DFT results

Calculations on the oxygen-vacancy–sulfur complex near the interface of o-Hf0.5Zr0.5O2(100) grown on a-SiO2 (0.7 Å from interface 1, on the orthorhombic Hf0.5Zr0.5O2 side) with hybrid DFT (HSE06) (remark: one site in one model) yield a net spin moment of the cell at charge +2 of 0.00 Bohr magnetons, a shortest bond length of the S atom, to O, charge state +2 of 1.668 Å and an intrinsic atomic orbital (IAO) partial charge of S in charge state +2 of 0.14 e. Calculations on an O vacancy with added NH near the interface of SiO2 on the polar faces of 4H-SiC (model 3) (d = 0.8 Å into a-SiO2 from interface 1, 4H-SiC(0001) Si face / a-SiO2) with hybrid DFT (HSE06) (remark: one site in one model; the passivant doesn't stay bonded at the defect; its rebonding leaves an atom further out short of a bond) yield a net spin moment of the cell at charge +1 of 1 Bohr magnetons and a largest Hirshfeld-projected spin on any one atom, an N atom, charge state +1 of 0.70 Bohr magnetons. Calculations on one P atom on a suspended h-BN monolayer with a V_B whose 3 rim atoms are O-substituted (at its landing spot on the sheet) with rev-vdW-DF2 on r²SCAN+rVV10 geometries yield a net magnetic moment of 3 Bohr magnetons. With hybrid DFT (HSE06), we obtain for H at an interstitial site near the interface between (001)-oriented silicon and its SiO2 overlayer in model 2 (1.3 Å into Si from interface 1, 2 Si bonds at q = +1, 1 Si bonds at q = -1) (remark: one site in one model) a net spin moment of the cell at charge -1 of 0.00 Bohr magnetons, a shortest bond length of the H atom, to Si, charge state -1 of 1.499 Å and an intrinsic atomic orbital (IAO) partial charge of H in charge state -1 of -0.14 e.